Simulation summary

formula & system & method & remark & result \\
\hline
bare Pt(111) & O atom (bonded to C, and to Pt of the surface) of intact adsorbed acetic acid, coverage 0.94 per nm² & r2SCAN+rVV10 & - & bonded O–C distance 1.24 Å; bond length between adsorbate O and surface Pt 2.16 Å; height relative to the topmost heavy atom of the surface before adsorption 2.2 Å \\
non-crystalline SiO2 carrying 4.1 OH per nm² of surface & O atom (in C4H10AlO; bonded to C and Al; accepting 2 H bonds from O) of the adsorbed product of the step O-H* + AlMe2(OiPr) → O-AlMe(OiPr)* + CH4, coverage 0.69 per nm² & r2SCAN+rVV10 & one small patch, and a learned potential made the glass; the surface is metastable, as it has a lower form; the product may have lower forms & bonded O–C distance 1.46 Å; bonded O–Al distance 1.78 Å; shortest HB length r_HB (H to acceptor, accepted from O–H) 1.63 Å; height relative to the topmost heavy atom of the surface before adsorption 0.8 Å \\